* LiScC (F-43m), +1% uniaxial strain along [111]: PBE0 theoretical E_gap 2.3 eV
* rhombohedral Ta2GaGe (R3m, no. 160): r2SCAN formation enthalpy 0.0 eV per atom